Relaxed structures from a DFT study of CHCHC adsorbed on Si-terminated Mo5Si3(110)

They can include metastable forms and reference structures, such as a clean host or a free molecule. Learned potentials proposed many of the starting structures, and made any amorphous part.

A slab (C3H2Mo30Si24), relaxed in rev-vdW-DF2 with the first 21 atoms held:
59
Lattice="10.0396 0 0 -0.743 10.012 0 0 0 22.5" pbc="T T F"
Si 9.141 0.834 6
Si 7.344 2.503 6
Si 5.547 4.172 6
Si 3.75 5.84 6
Si 1.953 7.509 6
Si 0.156 9.178 6
Mo 6.842 0.161 7.01
Mo 1.4 1.508 7.01
Mo 3.248 3.498 7.01
Mo 7.846 4.845 7.01
Mo -0.346 6.835 7.01
Mo 4.251 8.183 7.01
Si 4.121 0.834 7.129
Si 0.527 4.172 7.129
Si 6.973 7.509 7.129
Mo 8.93 2.409 8.058
Mo 5.758 2.597 8.058
Mo 5.335 5.746 8.058
Mo 2.164 5.935 8.058
Mo 1.741 9.083 8.058
Mo 8.61 9.272 8.058
Mo 4.988 0.014 9.434
Si 0.79 0.829 9.387
Si 7.468 0.821 9.371
Si 3.861 4.176 9.408
Si 7.201 4.191 9.374
Mo -0.368 5.004 9.418
Mo 7.844 6.699 9.424
Si 0.272 7.516 9.376
Si 3.619 7.501 9.394
Mo 6.076 8.327 9.423
Mo 3.232 1.667 9.453
Mo 1.397 3.364 9.489
Mo 8.95 2.438 10.7
Mo 5.767 2.563 10.697
Mo 2.109 5.912 10.73
Mo 1.738 9.105 10.725
Mo 8.598 9.277 10.721
Mo 5.306 5.751 10.785
Mo 6.797 0.126 11.72
Mo 7.89 4.867 11.709
Mo -0.379 6.852 11.729
Mo 4.248 8.252 11.748
Si 4.084 0.858 11.843
Mo 1.322 1.5 11.82
Si 6.958 7.516 11.814
Mo 3.355 3.488 11.883
Si 0.445 4.272 11.912
Si 7.366 2.48 12.707
Si 5.674 4.143 12.7
Si 1.919 7.557 12.736
Si 9.084 0.828 12.75
Si 3.645 5.929 12.774
Si 0.124 9.18 12.793
C 1.508 3.212 13.03
C 2.456 3.497 14.052
C 3.372 4.58 14.064
H 2.639 2.716 14.804
H 4.114 4.521 14.872

A slab (C3H2Mo30Si24), relaxed in rev-vdW-DF2 with the first 21 atoms held:
59
Lattice="10.0396 0 0 -0.743 10.012 0 0 0 22.5" pbc="T T F"
Si 9.141 0.834 6
Si 7.344 2.503 6
Si 5.547 4.172 6
Si 3.75 5.84 6
Si 1.953 7.509 6
Si 0.156 9.178 6
Mo 6.842 0.161 7.01
Mo 1.4 1.508 7.01
Mo 3.248 3.498 7.01
Mo 7.846 4.845 7.01
Mo -0.346 6.835 7.01
Mo 4.251 8.183 7.01
Si 4.121 0.834 7.129
Si 0.527 4.172 7.129
Si 6.973 7.509 7.129
Mo 8.93 2.409 8.058
Mo 5.758 2.597 8.058
Mo 5.335 5.746 8.058
Mo 2.164 5.935 8.058
Mo 1.741 9.083 8.058
Mo 8.61 9.272 8.058
Mo 4.998 0.017 9.42
Si 0.767 0.834 9.383
Si 7.47 0.851 9.39
Mo 3.225 1.657 9.407
Si 3.878 4.181 9.365
Si 7.198 4.174 9.398
Mo -0.367 4.998 9.432
Mo 7.846 6.692 9.423
Si 0.268 7.517 9.376
Si 3.634 7.499 9.389
Mo 6.091 8.334 9.426
Mo 1.389 3.356 9.494
Mo 2.105 5.927 10.719
Mo 1.73 9.092 10.739
Mo 8.595 9.26 10.737
Mo 8.959 2.467 10.762
Mo 5.753 2.565 10.766
Mo 5.339 5.748 10.78
Mo 6.801 0.133 11.727
Mo 3.245 3.421 11.729
Mo -0.382 6.82 11.726
Mo 4.269 8.258 11.728
Si 4.108 0.828 11.801
Mo 1.388 1.426 11.772
Mo 7.902 4.877 11.751
Si 6.961 7.503 11.825
Si 0.549 4.281 12.014
Si 3.704 5.933 12.697
Si 9.094 0.798 12.753
Si 7.345 2.505 12.78
Si 5.596 4.174 12.802
Si 1.944 7.53 12.763
Si 0.118 9.147 12.816
C 1.618 3.317 13.307
H 1.033 2.438 13.704
C 3.915 4.378 13.673
C 2.921 3.394 13.962
H 3.192 2.523 14.573

A slab (C3H2Mo30Si24), relaxed in rev-vdW-DF2 with the first 21 atoms held:
59
Lattice="10.0396 0 0 -0.743 10.012 0 0 0 22.5" pbc="T T F"
Si 9.141 0.834 6
Si 7.344 2.503 6
Si 5.547 4.172 6
Si 3.75 5.84 6
Si 1.953 7.509 6
Si 0.156 9.178 6
Mo 6.842 0.161 7.01
Mo 1.4 1.508 7.01
Mo 3.248 3.498 7.01
Mo 7.846 4.845 7.01
Mo -0.346 6.835 7.01
Mo 4.251 8.183 7.01
Si 4.121 0.834 7.129
Si 0.527 4.172 7.129
Si 6.973 7.509 7.129
Mo 8.93 2.409 8.058
Mo 5.758 2.597 8.058
Mo 5.335 5.746 8.058
Mo 2.164 5.935 8.058
Mo 1.741 9.083 8.058
Mo 8.61 9.272 8.058
Si 7.203 4.166 9.34
Mo 4.996 0.026 9.44
Si 0.778 0.828 9.377
Si 7.45 0.851 9.381
Mo 3.238 1.659 9.434
Mo 1.412 3.358 9.431
Si 3.881 4.177 9.391
Mo -0.36 4.993 9.428
Si 0.28 7.491 9.426
Si 3.62 7.514 9.383
Mo 6.079 8.342 9.42
Mo 7.847 6.708 9.479
Mo 8.961 2.396 10.717
Mo 5.353 5.79 10.737
Mo 2.125 5.941 10.719
Mo 1.733 9.099 10.74
Mo 8.588 9.252 10.731
Mo 5.76 2.623 10.766
Mo 6.843 0.159 11.734
Mo 1.432 1.552 11.731
Mo 7.881 4.804 11.656
Mo 4.248 8.212 11.735
Si 4.125 0.859 11.844
Mo 3.267 3.526 11.762
Si 0.543 4.174 11.808
Mo -0.425 6.881 11.928
Si 6.923 7.565 11.907
Si 9.145 0.841 12.747
Si 3.711 5.864 12.729
Si 7.378 2.506 12.761
Si 1.946 7.521 12.772
Si 0.143 9.233 12.769
Si 5.579 4.288 12.889
C 7.924 6.333 13.116
C 7.183 6.1 14.344
C 6.137 5.213 14.448
H 7.441 6.71 15.223
H 5.61 5.111 15.403

A slab (C3H2Mo30Si24), relaxed in rev-vdW-DF2 with the first 21 atoms held:
59
Lattice="10.0396 0 0 -0.743 10.012 0 0 0 22.5" pbc="T T F"
Si 9.141 0.834 6
Si 7.344 2.503 6
Si 5.547 4.172 6
Si 3.75 5.84 6
Si 1.953 7.509 6
Si 0.156 9.178 6
Mo 6.842 0.161 7.01
Mo 1.4 1.508 7.01
Mo 3.248 3.498 7.01
Mo 7.846 4.845 7.01
Mo -0.346 6.835 7.01
Mo 4.251 8.183 7.01
Si 4.121 0.834 7.129
Si 0.527 4.172 7.129
Si 6.973 7.509 7.129
Mo 8.93 2.409 8.058
Mo 5.758 2.597 8.058
Mo 5.335 5.746 8.058
Mo 2.164 5.935 8.058
Mo 1.741 9.083 8.058
Mo 8.61 9.272 8.058
Si 3.599 7.48 9.315
Mo 5.007 0.013 9.418
Si 0.775 0.819 9.389
Si 7.458 0.824 9.428
Mo 3.237 1.662 9.411
Mo 1.402 3.354 9.438
Si 3.866 4.195 9.401
Si 7.205 4.171 9.389
Mo -0.353 4.984 9.438
Mo 7.863 6.689 9.411
Si 0.303 7.504 9.401
Mo 6.088 8.332 9.418
Mo 8.925 2.403 10.749
Mo 5.748 2.567 10.769
Mo 5.366 5.765 10.789
Mo 2.178 5.949 10.797
Mo 1.758 9.115 10.789
Mo 8.58 9.259 10.769
Mo 4.281 8.215 11.565
Mo 1.404 1.541 11.739
Mo 7.878 4.851 11.739
Si 4.046 0.912 11.776
Mo 3.238 3.492 11.754
Si 0.53 4.175 11.848
Mo -0.351 6.825 11.755
Si 7.056 7.439 11.777
Mo 6.807 0.122 11.975
Si 9.156 0.832 12.795
Si 7.34 2.518 12.795
Si 5.548 4.157 12.8
Si 3.785 5.837 12.809
Si 1.947 7.544 12.809
Si 0.141 9.178 12.8
C 5.006 8.995 13.373
C 3.372 7.238 14.167
C 4.38 8.321 14.393
H 2.975 6.809 15.102
H 4.597 8.553 15.448

A slab (C3H2Mo30Si24), relaxed in rev-vdW-DF2 with the first 21 atoms held:
59
Lattice="10.0396 0 0 -0.743 10.012 0 0 0 22.5" pbc="T T F"
Si 9.141 0.834 6
Si 7.344 2.503 6
Si 5.547 4.172 6
Si 3.75 5.84 6
Si 1.953 7.509 6
Si 0.156 9.178 6
Mo 6.842 0.161 7.01
Mo 1.4 1.508 7.01
Mo 3.248 3.498 7.01
Mo 7.846 4.845 7.01
Mo -0.346 6.835 7.01
Mo 4.251 8.183 7.01
Si 4.121 0.834 7.129
Si 0.527 4.172 7.129
Si 6.973 7.509 7.129
Mo 8.93 2.409 8.058
Mo 5.758 2.597 8.058
Mo 5.335 5.746 8.058
Mo 2.164 5.935 8.058
Mo 1.741 9.083 8.058
Mo 8.61 9.272 8.058
Mo 5.011 0.011 9.428
Si 0.775 0.822 9.387
Si 7.465 0.832 9.407
Mo 3.236 1.653 9.408
Mo 1.4 3.348 9.428
Si 3.866 4.189 9.398
Si 7.208 4.171 9.387
Mo -0.359 4.981 9.428
Mo 7.855 6.686 9.408
Si 0.297 7.503 9.398
Si 3.614 7.496 9.377
Mo 6.086 8.335 9.427
Mo 8.934 2.413 10.747
Mo 5.751 2.571 10.752
Mo 5.355 5.771 10.769
Mo 2.152 5.922 10.779
Mo 1.765 9.104 10.769
Mo 8.584 9.263 10.752
Mo 1.415 1.531 11.736
Mo 3.224 3.434 11.739
Mo 7.868 4.861 11.736
Mo -0.407 6.807 11.74
Si 4.07 0.877 11.777
Si 0.531 4.175 11.839
Si 7.02 7.46 11.776
Mo 4.321 8.255 11.773
Mo 6.799 0.114 11.877
Si 9.16 0.847 12.775
Si 7.356 2.522 12.776
Si 5.541 4.151 12.77
Si 3.746 5.764 12.774
Si 1.88 7.5 12.774
Si 0.136 9.17 12.77
C 3.454 7.322 13.723
C 5.073 9.056 13.702
H 5.754 9.771 14.206
C 4.312 8.236 14.483
H 4.338 8.248 15.581
